Calculations on Nb5W in #65 with B3LYP yield a density of 10.01 g/cm³.

Calculations on YAgS2 in #109 with r2SCAN yield a density of 4.93 g/cm³, an energy above competing phases of 21 meV/atom and a cohesive energy of 4.77 eV/atom.

Calculations on LiNiGa2 in #225 with r2SCAN yield a density of 6.84 g/cm³, an energy above competing phases of 16 meV/atom, a cohesive energy of 3.36 eV/atom and a states at Fermi level of 0.23 per eV per atom.

With r2SCAN, we obtain for Li2PbSiO4 in I-42m a density of 5.66 g/cm³, an energy above competing phases of 40 meV/atom and a cohesive energy of 5.07 eV/atom.

Calculations on LiScCoSn in #216 with r2SCAN yield a density of 5.97 g/cm³, a cohesive energy of 3.80 eV/atom and a states at Fermi level of 0.656 per eV per atom.

Calculations on KTi2OTe2 in P4/mmm with r2SCAN yield a density of 4.71 g/cm³, a cohesive energy of 4.61 eV/atom and a states at Fermi level of 0.131 per eV per atom.

Calculations on Sb3AsO6 in #4 with r2SCAN+rVV10 yield a density of 5.33 g/cm³, an energy above competing phases of 18 meV/atom and a cohesive energy of 4.26 eV/atom.

Calculations on CdSnF4 in Aem2 with r2SCAN yield a density of 5.62 g/cm³, an energy above competing phases of 28 meV/atom and a cohesive energy of 3.73 eV/atom.

Calculations on NiPtZn2 in #123 with r2SCAN yield a density of 12.30 g/cm³, a cohesive energy of 3.76 eV/atom and a states at Fermi level of 0.294 per eV per atom.

With PBEsol, we obtain for Li4H3F in #187 a density of 1.11 g/cm³.

Calculations on Na3TlSe in #139 with r2SCAN+rVV10 yield a density of 4.46 g/cm³, an energy above competing phases of 60 meV/atom, a cohesive energy of 2.45 eV/atom and a states at Fermi level of 0.13 per eV per atom.

With r2SCAN, we obtain for Tb6MgO6Cl8 in #164 a density of 5.17 g/cm³ and an energy above competing phases of 4 meV/atom.

With r2SCAN+rVV10, we obtain for Cd3Sb2Se6 in I-43m a density of 5.00 g/cm³, an energy above competing phases of 32 meV/atom and a cohesive energy of 2.84 eV/atom.

Calculations on CaMgN in #160 with r2SCAN yield a density of 2.25 g/cm³, an energy above competing phases of 144 meV/atom, a cohesive energy of 3.57 eV/atom and a states at Fermi level of 0.28 per eV per atom.

Calculations on Na3TbTl4 in #155 with r2SCAN yield a density of 8.28 g/cm³ and a states at Fermi level of 0.422 per eV per atom.

Calculations on Sc2PdIn in Fm-3m with r2SCAN yield a density of 6.40 g/cm³, an energy above competing phases of 86 meV/atom, a cohesive energy of 4.31 eV/atom and a states at Fermi level of 0.67 per eV per atom.

Calculations on RhI3 in P-1 with r2SCAN+rVV10 yield a density of 6.30 g/cm³, an energy above competing phases of 53 meV/atom and a cohesive energy of 2.85 eV/atom. When RhI3 (monoclinic, C2/m) is measured, the density is 6.4 g/cm³ (298 K).

Calculations on BaLaAlO4 in #107 with r2SCAN yield a density of 6.42 g/cm³ and an energy above competing phases of 79 meV/atom.

With r2SCAN+rVV10, we obtain for HgAl2Te4 in #82 a density of 5.65 g/cm³, an energy above competing phases of -28 meV/atom and a cohesive energy of 3.06 eV/atom. In experiments on HgAl2Te4 (I-4), the density is 5.81 g/cm³ (defect chalcopyrite, structure assignment marked uncertain).

With r2SCAN+rVV10, we obtain for CsSeO2F in #11 a density of 4.00 g/cm³, an energy above competing phases of -10 meV/atom and a cohesive energy of 3.71 eV/atom.

Calculations on SeO2 in P212121 with r2SCAN+rVV10 yield a density of 4.29 g/cm³ and a cohesive energy of 3.53 eV/atom. When SeO2 (selenolite, P42/mbc) is measured, the density is 4.162 g/cm³.

With r2SCAN+rVV10, we obtain for Rb2NiP2 in #63 a density of 3.70 g/cm³, an energy above competing phases of -37 meV/atom and a cohesive energy of 3.30 eV/atom.

With r2SCAN, we obtain for BaHg2Tl2 in #139 a density of 10.14 g/cm³, an energy above competing phases of 11 meV/atom, a cohesive energy of 1.81 eV/atom and a states at Fermi level of 0.52 per eV per atom.

Calculations on Ti5Ru6Sb3 in #160 with r2SCAN yield a density of 8.63 g/cm³, an energy above competing phases of 17 meV/atom, a cohesive energy of 5.60 eV/atom and a states at Fermi level of 0.67 per eV per atom.

Calculations on CsNbO3 in #12 with r2SCAN yield a density of 5.11 g/cm³, an energy above competing phases of 29 meV/atom and a cohesive energy of 5.83 eV/atom.

Calculations on VO2F in #7 with r2SCAN yield a density of 3.30 g/cm³, an energy above competing phases of -2 meV/atom and a cohesive energy of 5.44 eV/atom.

With PBEsol, we obtain for Sc3SnB in #221 a density of 4.50 g/cm³ and a states at Fermi level of 0.29 per eV per atom.

Calculations on Li2InB2 in #166 with r2SCAN+rVV10 yield a density of 3.73 g/cm³, a cohesive energy of 3.88 eV/atom and a states at Fermi level of 0.219 per eV per atom.

With r2SCAN+rVV10, we obtain for WSi2As2P2 in #160 a density of 5.40 g/cm³, an energy above competing phases of 40 meV/atom and a cohesive energy of 4.67 eV/atom.

With r2SCAN+rVV10, we obtain for BaGe3 in #194 a density of 5.78 g/cm³, an energy above competing phases of 65 meV/atom, a cohesive energy of 4.02 eV/atom and a states at Fermi level of 0.33 per eV per atom.

With r2SCAN, we obtain for chalcopyrite ZnSiAs2 in I-42d a density of 4.71 g/cm³, an energy above competing phases of -106 meV/atom and a cohesive energy of 3.25 eV/atom. In the lab, it shows a density of 4.69 g/cm³ (chalcopyrite, pycnometric).

Calculations on BeP2O4F4 in #15 with r2SCAN yield a density of 2.37 g/cm³, an energy above competing phases of -37 meV/atom and a cohesive energy of 5.07 eV/atom.